Simulation summary

DFT-LDA run on wurtzite AlAs (space group P63mc, hexagonal), (11-20) slab, 18.0 Å slab finished: ionisation energy = 5.48 eV; vs lab value: AlAs (F-43m): ionisation energy 6 eV
r2SCAN+D3(BJ) run on S1 Sb2 Se1 Te1 (space group P1, triclinic), neutral sulfur vacancy (V_S) (site 1 of 3), periodic cell with 30 atoms finished: average outward movement of the atoms coordinating the defect site = -0.024 angstrom, maximum host-atom displacement = 0.329 angstrom
PBE0 run on cubic antiperovskite Ca3SiO finished: strong-absorption onset (α = 10 μm⁻¹) = 1.233 eV, optical reflectance for 589 nm light = 30.38 %, optical constant n at 589 nm = 3.069, extinction coefficient κ (λ = 589 nm) = 1.037, optical constant n at 193 nm = 1.305, extinction coefficient κ (λ = 193 nm) = 1.897
HSE run on La1 Mg5 Sr4 (space group P4/mmm, tetragonal), (1 1 0) slab, 11.5 Å slab (remark: doubtful: it includes the strain energy of another functional's geometry) finished: γ_surf = 0.54 J/m2